Task: estimate the r2SCAN meta-GGA result for ScAl2Sn (space group No. 139).
Answer: C11 154 GPa, C12 75.1 GPa, C13 36.9 GPa, C33 154 GPa, C44 61.2 GPa and C66 97.0 GPa

Q: What does r2SCAN+rVV10 give for SbTe (space group No. 164)?
A: The mean net atomic charge of Sb from Bader analysis is 0.40 e and the mean net atomic charge of Te from Bader analysis is -0.40 e.